Calculated properties

Crystal	Symmetry	Method	Bulk modulus [GPa]	experiment
tetragonal LaMn2AlGaC	#99	SevenNet-0 (machine-learned potential)	125	-
cubic NaCu3TiS4	#215	PET-OMat-S (machine-learned potential)	55	-
SrIrPdGa2	I-4m2	DFT (PBEsol)	92	-
orthorhombic ZrNb3Ti4Ge4	#38	DFT (PBEsol)	160	-
Rh4PtAl5	P4/mmm	PET-MAD-S 1.6 (machine-learned potential)	173	-
tetragonal LaRuZnB2	#119	hybrid DFT (HSE06)	121	-
rhombohedral LiCaCl3	#161	rev-vdW-DF2	28	-
cubic ordered AgI0.75Cl0.25	#221	PET-OMAD-S (machine-learned potential)	47	-
TiIrPtCo	Pmmm	DFT (PBEsol)	279	-
rhombohedral CaYAsS	#160	PET-OMAD-S (machine-learned potential)	66	-
orthorhombic PbGe3O8	#65	DFT (r2SCAN)	218	-
In3BNSb3	R3m	DFT (PBEsol)	55	-
monoclinic Ti3VMo2Ru2N4	#5	PET-MAD-S 1.6 (machine-learned potential)	210	-
cubic Cr	#229	DFT (r2SCAN)	285	bulk modulus 160.2 GPa
hexagonal Ti4C2PS	#187	SevenNet-l3i5 (machine-learned potential)	172	-
monoclinic NbV2Al3	#12	DFT (PBEsol)	154	-